Computed values

Crystal & Space group & Case & Theory & Average volume per atom [Å³ per atom] \\
\hline
ordered Cd$_{0.25}$Zn$_{0.75}$Se$_{0.75}$Te$_{0.25}$ & Cm & uniaxial [001] strain of -3% & Stillinger-Weber (force field) & 25.0 \\
BiCa$_{2}$Cs$_{2}$Sb & P4mm & - & SCAN & 44.5 \\